## Co2La3Sn4 (No. 12)
r²SCAN results
volume scaling exponent of the magnetic moment: 0.65
bulk modulus: 65.6 GPa